Q: What does PBE give for YTaW4 [F-43m]?
A: The enthalpy of formation is 0.10 eV/atom.

Task: estimate the MACE-MPA-0 (machine-learned potential) result for cadmium replacing gallium (next to 3 As and 1 Sb) in ordered GaAs0.5Sb0.5 [P3m1] (sublattice concentration 1/18).
Answer: ΔE_sub 0.17 eV